First-principles data

| formula | symmetry | case | method | remark | result |
|---|---|---|---|---|---|
| beta-gallium(III) oxide | C2/m | O-site vacancy complexed with S at the O position (V$_\text{O}$–S$_\text{O}$), 3-fold Ga-coordinated O site (mean distance 1.91 Å) and 3-fold Ga-coordinated O site (mean distance 1.91 Å), total magnetic moment 1 μB for q = +1 and 0 μB for q = 0, metastable configuration for q = 0 | DD-r2SCAN | one charge is never the lowest (negative U); such values missed their lab check | photon energy of vertical emission on electron capture at charge +1, if radiative 0.41 eV; vertical electron photoionization energy of the defect in charge state 0 3.61 eV |
| intermediate of the gas-phase ligand exchange ScCp3 + AlCl3 → ScCp2Cl + AlCpCl2 | - | S = 0, new bonds formed and old bonds not yet broken | ωB97X-D3(BJ) | - | Al-C bond distance (bond that forms during the reaction) 2.04 Å; MBO of the Al–C bond that forms in the reaction 0.97 |
| gallium nitride | - | Ir at the Ga position (Ir$_\text{Ga}$), charge +1, spin 1/2, about Cs symmetry, nucleus: N with 3 Ga at 1.94 to 1.99 Å and 1 Ir at 1.99 Å, 1.99 Å from the atom with the most spin, mean of 2 alike | HSE06 hybrid DFT | - | ¹⁴N principal hyperfine coupling constant (smallest in magnitude) 8.95 MHz; nitrogen-14 hyperfine interaction tensor eigenvalue with the middle absolute value 10.8 MHz; principal ¹⁴N hyperfine coupling constant of largest magnitude 29.8 MHz; part of the ¹⁴N hyperfine constant a$_{iso}$ due to core-electron spin polarization -5.51 MHz |
| bare Ge(100), with buckled dimers (p(2×2)) | - | band of the scissor of CH2 bonded to C and N (mixed with the antisymmetric deformation of CH3 bonded to N; antisymmetric deformation of CH3 bonded to C; 4 modes per cell) at the reacting site after the step Hf(NEtMe)4 → Hf(NEtMe)3* + NEtMe*, 1.3 nm² cell | r2SCAN+rVV10 | the product may have lower forms | contribution of the assigned motion to the band 53 % |
| P on Si's site with added H near the interface of nitrided SiO2 on the polar faces of 4H-SiC | - | Si-face 4H-SiC(0001)/nitrided SiO$_{2}$ interface 1, 5.8 Å on the 4H-SiC side | HISS | one site in one model; a metastable level in HSE06; the passivant doesn't stay bonded at the defect; the same calculation in HSE06 missed its lab check | thermodynamic charge-state transition energy (+2/+1) measured from the valence band top of 4H-SiC 1.87 eV |
| an O vacancy near the interface of amorphous Al2O3 on amorphous InGaZnO4 | - | 2.5 Å into the amorphous InGaZnO4 from interface 2 | HSE06 hybrid DFT | one site in one model; shallow levels aren't counted; the defect moves or rebonds away from this site; a lower state of another sort isn't counted; a lower structure may be missing | charge state stable throughout the band gap of amorphous InGaZnO$_{4}$ 2 e |
| NH$_{3}$(a) → NH$_{2}$(a) + H(a) on Rh(211) precovered with 1.7 hexafluoroacetylacetonato ligands/nm² | - | 1.78 nm² cell, hfac: hexafluoroacetylacetonate | RPBE//rev-vdW-DF2 | the layer has a lower arrangement that the search missed; the search may have missed a lower arrangement of the layer; any barrier to entering the layer is left out | TS energy vs. gas-phase reactant 0.18 eV |
| wurtzite AlN | P63mc | Sc on Al's site next to a vacancy of N, charge -2, spin 1/2, about C1 symmetry, nucleus: Sc with 3 N at 2.13 to 2.18 Å, part of the defect and with the most spin | HSE06 hybrid DFT | transition-metal guests' couplings missed their lab check; the orbital term is left out, and may be large | isotropic ⁴⁵Sc hyperfine coupling constant A$_{iso}$ 30.5 MHz; ⁴⁵Sc dipolar hyperfine coupling constant T (A$_{∥}$ = a$_{iso}$ + 2T) 29.5 MHz |